GeAs2Te4 (space group R-3m) by r2SCAN+rVV10 => lowest optical vibration at Γ -64 cm⁻¹, highest vibration at Γ, with the longitudinal shift 197 cm⁻¹
RaSrMg2S4 (space group Cm) by r2SCAN+rVV10 => lowest optical vibration at Γ 69 cm⁻¹, highest vibration at Γ, with the longitudinal shift 441 cm⁻¹, mean frequency of the polar vibrations 111 cm⁻¹
Li4Ga3Si3O12Cl (space group P-43n) by r2SCAN+rVV10 => lowest optical vibration at Γ 97 cm⁻¹, highest vibration at Γ, with the longitudinal shift 1020 cm⁻¹
LuTlSe₂ (space group R-3m) by r2SCAN+rVV10 => lowest optical vibration at Γ 43 cm⁻¹, top vibration frequency 201 cm⁻¹
Cd₂CaSb₂ (space group P-3m1) by r2SCAN+rVV10 => lowest optical vibration at Γ 49 cm⁻¹, highest vibration at Γ, with the longitudinal shift 194 cm⁻¹
LiC₂H (space group P2₁/m) by r2SCAN+rVV10 => lowest optical vibration at Γ -101 cm⁻¹, highest vibration at Γ, with the longitudinal shift 3392 cm⁻¹
wurtz-kesterite copper zinc silicon sulfide by r2SCAN+rVV10 => lowest optical vibration at Γ 69 cm⁻¹, highest vibration at Γ, with the longitudinal shift 535 cm⁻¹
RaLiBr₃ (space group Pm-3m) by r2SCAN+rVV10 => lowest optical vibration at Γ 39 cm⁻¹, highest vibration at Γ, with the longitudinal shift 314 cm⁻¹, mean frequency of the polar vibrations 41 cm⁻¹